According to HSE06 on r2SCAN geometries, an O atom (bonded to 1 Ga and 2 Zn; 3.47 Å from the defect) at interstitial H (charge +1; as a hydroxyl; nearest metals In at 2.5 Å, Zn at 2.6 Å, Zn at 2.8 Å, Ga at 2.9 Å and Zn at 3.2 Å) in amorphous InGaZnO4 of low density (5.53 g/cm³) (remark: such values missed their lab check; a learned potential made the glass) has a ¹⁷O C_Q of 4.83 MHz.
According to LAK on r2SCAN geometries, an O atom (bonded to 4 In; 3.59 Å from the defect) at interstitial H (charge -1; as a hydroxyl; nearest metals In at 2.7 Å, In at 2.7 Å, In at 2.7 Å, In at 2.8 Å and In at 2.9 Å) in a-InGaO (In:Ga = 3:1) (remark: such values missed their lab check; a learned potential made the glass; it may ionize in a larger cell; metals trap two of the electrons, and in HSE06 such forms are almost never as stable as charge +1) has a ¹⁷O C_Q of 4.24 MHz.
According to DFT (r2SCAN), an O atom (bonded to 1 Ga and 2 Zn; 3.47 Å from the defect) at an O vacancy holding one H (charge -1; as H on metal; the missing O was bonded to 2 Ga and 2 Zn; nearest metals Ga at 1.3 Å, Zn at 1.8 Å, Zn at 2.0 Å, Zn at 3.1 Å and Ga at 3.6 Å) in amorphous multicomponent oxide with In, Ga and Zn cations in a mole ratio of 1:3:6 (remark: such values missed their lab check; a learned potential made the glass; metals trap two of the electrons, and in HSE06 such forms are almost never as stable as charge +1; includes a lasting rearrangement of the glass; the sign means little, as η is near 1) has a ¹⁷O C_Q of 3.85 MHz and an EFG asymmetry parameter η of 0.90.
According to LAK on r2SCAN geometries, an O atom (bonded to 1 In and 3 Zn at 1.92 to 2.20 Å) (the lower in coupling of 2 such) in a-InZnO (In:Zn = 1:3) (defect-free, melt-quenched sample 3) (remark: such values missed their lab check; a learned potential made the glass) has a ¹⁷O C_Q of 1.89 MHz.
According to LAK on r2SCAN geometries, an O atom (bonded to 4 Zn; 3.16 Å from the defect) at interstitial H (charge +1; as a hydroxyl; nearest metals Zn at 2.3 Å, Zn at 2.4 Å, Zn at 2.5 Å, Zn at 2.7 Å and Zn at 2.7 Å) in amorphous Ga-Zn oxide (Ga:Zn = 1:5) (remark: such values missed their lab check; a learned potential made the glass; includes a lasting rearrangement of the glass) has a ¹⁷O C_Q of 2.02 MHz.
At the LAK on r2SCAN geometries level, an O atom (bonded to 3 Ga; 2.71 Å from the defect) at an O vacancy holding one H (charge -1; as H on metal; the missing O was bonded to 2 Ga and 1 Zn; nearest metals Zn at 1.2 Å, Ga at 1.8 Å, Ga at 2.2 Å, Zn at 3.1 Å and Zn at 3.6 Å) in amorphous multicomponent oxide with In, Ga and Zn cations in a mole ratio of 1:3:2 (remark: such values missed their lab check; a learned potential made the glass; metals trap two of the electrons, and in HSE06 such forms are almost never as stable as charge +1; includes a lasting rearrangement of the glass) shows a ¹⁷O C_Q of 5.28 MHz.
According to DFT (r2SCAN), an O atom (bonded to 3 In and 1 Ga; 3.62 Å from the defect) at an O vacancy holding one H (charge -1; as H on metal; the missing O was bonded to 2 In and 1 Ga; nearest metals Ga at 1.5 Å, In at 1.7 Å, In at 2.3 Å, Ga at 3.8 Å and In at 3.9 Å) in amorphous In-Ga-Zn oxide (In:Ga:Zn = 2:1:1) (remark: such values missed their lab check; a learned potential made the glass; metals trap two of the electrons, and in HSE06 such forms are almost never as stable as charge +1) has a ¹⁷O C_Q of 2.92 MHz and an EFG asymmetry parameter η of 0.76.
At the HSE06 on r2SCAN geometries level, an O atom (bonded to 4 In; 3.74 Å from the defect) at interstitial H (charge -1; as a hydroxyl; nearest metals In at 2.6 Å, In at 2.7 Å, In at 3.0 Å, In at 3.1 Å and In at 3.2 Å) in In2O3 in the amorphous state (remark: such values missed their lab check; a learned potential made the glass; it may ionize in a larger cell; metals trap two of the electrons, and in HSE06 such forms are almost never as stable as charge +1; includes a lasting rearrangement of the glass) shows a ¹⁷O C_Q of -2.47 MHz.
At the DFT (r2SCAN) level, an O atom (bonded to 3 Ga; 2.87 Å from the defect) at interstitial H (charge +1; as a hydroxyl; nearest metals Ga at 2.6 Å, In at 2.6 Å, Ga at 2.7 Å, In at 2.8 Å and In at 3.0 Å) in amorphous In-Ga-Zn oxide (In:Ga:Zn = 2:3:1) (remark: such values missed their lab check; a learned potential made the glass) shows a ¹⁷O C_Q of 4.74 MHz and an EFG asymmetry parameter η of 0.73.
At the DFT (r2SCAN) level, an O atom (bonded to 1 In and 2 Ga; to 2 Ga without the defect; 2.44 Å from the defect) at interstitial H (charge -1; as H on metal; nearest metals Ga at 1.8 Å, In at 1.9 Å, In at 2.7 Å, Ga at 2.9 Å and Ga at 3.4 Å) in a-InGaO (In:Ga = 1:2) (remark: such values missed their lab check; a learned potential made the glass; usually not the lowest form at this charge; the sign means little, as η is near 1) shows a ¹⁷O C_Q of 4.69 MHz and an EFG asymmetry parameter η of 0.98.
According to DFT (r2SCAN), an O atom (bonded to 2 In and 2 Zn; 3.41 Å from the defect) at an O vacancy (charge +2; the missing O was bonded to 1 In and 3 Zn; nearest metals Zn at 2.0 Å, Zn at 2.2 Å, Zn at 2.5 Å, In at 2.6 Å and Zn at 3.4 Å) in a-InZnO (In:Zn = 1:1) (remark: such values missed their lab check; a learned potential made the glass) has a ¹⁷O C_Q of 2.46 MHz and an EFG asymmetry parameter η of 0.65.
According to LAK on r2SCAN geometries, an O atom (bonded to 3 In and 1 Zn; to 2 In and 1 Zn without the defect; 3.54 Å from the defect) at an O vacancy (charge +2; the missing O was bonded to 4 In; nearest metals In at 2.1 Å, In at 2.4 Å, In at 2.5 Å, In at 2.6 Å and Zn at 3.7 Å) in amorphous In-Ga-Zn oxide (In:Ga:Zn = 5:1:3) (remark: such values missed their lab check; a learned potential made the glass) has a ¹⁷O C_Q of 2.45 MHz.
According to HSE06 on r2SCAN geometries, an O atom (bonded to 4 Zn; 3.06 Å from the defect) at an O vacancy holding one H (charge +1; as H on metal; the missing O was bonded to 1 In and 2 Zn; nearest metals Zn at 1.8 Å, In at 2.0 Å, Zn at 3.0 Å, Zn at 3.1 Å and Ga at 3.1 Å) in amorphous multicomponent oxide with In, Ga and Zn cations in a mole ratio of 1:1:4 (remark: such values missed their lab check; a learned potential made the glass) has a ¹⁷O C_Q of 3.35 MHz.
According to HSE06 on r2SCAN geometries, an O atom (bonded to 2 In and 1 Zn; to 3 In without the defect; 3.84 Å from the defect) at interstitial H (charge +1; as a hydroxyl; nearest metals Zn at 2.3 Å, Zn at 2.4 Å, In at 2.6 Å, In at 2.6 Å and In at 2.8 Å) in amorphous multicomponent oxide with In, Ga and Zn cations in a mole ratio of 3:1:2 (remark: such values missed their lab check; a learned potential made the glass) has a ¹⁷O C_Q of 4.72 MHz.
At the LAK on r2SCAN geometries level, an O atom (bonded to 3 In; to 4 In without the defect; 1.98 Å from the defect) at an O vacancy holding two H (charge +2; as one H on metal and a hydroxyl; the missing O was bonded to 3 In and 1 Zn; nearest metals In at 2.0 Å, Zn at 2.1 Å, In at 2.3 Å, In at 2.7 Å and Ga at 3.1 Å) in amorphous multicomponent oxide with In, Ga and Zn cations in a mole ratio of 4:2:3 (remark: such values missed their lab check; a learned potential made the glass) shows a ¹⁷O C_Q of -1.25 MHz.
According to DFT (r2SCAN), an O atom (bonded to 2 In, 1 Ga and 1 Zn at 1.88 to 2.22 Å) in amorphous multicomponent oxide with In, Ga and Zn cations in a mole ratio of 10:1:1 (defect-free, melt-quenched sample 4) (remark: such values missed their lab check; a learned potential made the glass) has a ¹⁷O C_Q of -2.66 MHz and an EFG asymmetry parameter η of 0.71.
According to LAK on r2SCAN geometries, an O atom (bonded to 2 In and 1 Zn; 3.22 Å from the defect) at an O vacancy holding two H (charge 0; as two H on metals; the missing O was bonded to 3 In; nearest metals In at 2.0 Å, In at 2.2 Å, In at 2.5 Å, Zn at 2.6 Å and In at 3.6 Å) in amorphous In-Ga-Zn oxide (In:Ga:Zn = 3:1:1) (remark: such values missed their lab check; a learned potential made the glass) has a ¹⁷O C_Q of -4.33 MHz.
At the HSE06 on r2SCAN geometries level, an O atom (bonded to 1 In, 1 Ga and 1 Zn; 3.87 Å from the defect) at interstitial H (charge +1; as a hydroxyl; nearest metals Zn at 2.4 Å, Zn at 2.4 Å, In at 2.7 Å, In at 3.4 Å and Ga at 3.5 Å) in amorphous multicomponent oxide with In, Ga and Zn cations in a mole ratio of 2:2:1 (remark: such values missed their lab check; a learned potential made the glass) shows a ¹⁷O C_Q of 6.02 MHz.
At the LAK on r2SCAN geometries level, an O atom (bonded to 3 Ga at 1.82 to 2.05 Å) in amorphous Ga2O3 (defect-free, quenched sample 4) (remark: such values missed their lab check; a learned potential made the glass) shows a ¹⁷O C_Q of 6.07 MHz.
At the LAK on r2SCAN geometries level, an O atom (bonded to 3 Ga at 1.80 to 1.95 Å) in a-InGaO (In:Ga = 1:5) (defect-free, melt-quenched sample 2) (remark: such values missed their lab check; a learned potential made the glass) shows a ¹⁷O C_Q of 4.42 MHz.
At the LAK on r2SCAN geometries level, an O atom (bonded to 1 In and 3 Zn; 2.27 Å from the defect) at interstitial H (charge -1; as a hydroxyl; nearest metals Zn at 2.4 Å, Zn at 2.5 Å, In at 2.5 Å, Zn at 2.5 Å and In at 2.9 Å) in amorphous multicomponent oxide with In, Ga and Zn cations in a mole ratio of 5:1:6 (remark: such values missed their lab check; a learned potential made the glass; metals trap two of the electrons, and in HSE06 such forms are almost never as stable as charge +1; includes a lasting rearrangement of the glass) shows a ¹⁷O C_Q of -1.64 MHz.
At the LAK on r2SCAN geometries level, an O atom (bonded to 2 Ga and 1 Zn at 1.83 to 2.09 Å) in amorphous multicomponent oxide with In, Ga and Zn cations in a mole ratio of 1:2:1 (defect-free, melt-quenched sample 2) (remark: such values missed their lab check; a learned potential made the glass) shows a ¹⁷O C_Q of 3.82 MHz.
According to HSE06 on r2SCAN geometries, an O atom (bonded to 2 Ga and 2 Zn; 2.35 Å from the defect) at interstitial H (charge -1; as H on metal; nearest metals Ga at 1.7 Å, Ga at 1.8 Å, In at 2.7 Å, Zn at 3.0 Å and Ga at 3.3 Å) in amorphous multicomponent oxide with In, Ga and Zn cations in a mole ratio of 2:1:2 (remark: such values missed their lab check; a learned potential made the glass; usually not the lowest form at this charge) has a ¹⁷O C_Q of -1.63 MHz.